Simulation summary

zinc-blende HgSe was studied in HSEsol, where its magnetization M equals 0.00 μB/atom. Within r2SCAN, orthorhombic PrSnGe(111) surface in No. 63 is found to have a r2SCAN molecular adsorption energy of N<sub>2</sub> of -0.34 eV. rhombohedral Ba<sub>2</sub>ZnTeO<sub>6</sub> in No. 166 was studied in r2SCAN, where its crystallographic density D<sub>x</sub> equals 6.64 g/cc, its energy relative to the most stable decomposition products equals -41 meV atom⁻¹ and its cohesive energy equals 4.69 eV per atom. Within r2SCAN, monoclinic Hf<sub>4</sub>Rh<sub>5</sub>Ir in No. 12 is found to have a shear modulus G of 79 GPa and a Young's modulus of 210 GPa. Within LDA, a dilute V impurity in B19 MoIr is found to have a V solution energy E<sub>sol</sub> of -0.45 eV, a V solution enthalpy at saturation of 0.22 eV and a V impurity relaxation volume Ω<sub>rel</sub> of -1.9 Å^3. ThMn2Ge2 in I4/mmm was studied in r2SCAN, where its magnetization M equals 0.00 μB/atom. YNi2Ge3 in I4/mmm (compare: mixture) was studied in LDA, where its volume in the local-density approximation equals 15.62 Å3/atom and its formation energy in the local density approximation equals -0.667 eV per atom. tetragonal LuAg<sub>16</sub>Al<sub>8</sub>B<sub>7</sub>S<sub>32</sub> in No. 82 was studied in B3LYP, where its theoretical band gap E<sub>g</sub> equals 3.17 eV.